DFT results

We ran r2SCAN on Sc6Rh8Ir8Si7 (Fm-3m, #225) and found that its volume per atom is 14.8 Å³/atom.